AgGaSe2O8 (space group C2/m), neutral oxygen vacancy (VO) (site 1 of 3), simulation box of 48 atoms / RS-DDH / calculated widest gap near the Fermi level: 4.343 eV / calculated gap between filled and empty levels: 4.343 eV
Ba2MgAg3Sn4 (space group C222), arsenic incorporated on the tin sublattice (AsSn) (site 1 of 3), substitution level 1/12 / HSE12 / density of states within about 0.4 eV of the Fermi level: 0.332 states/eV per atom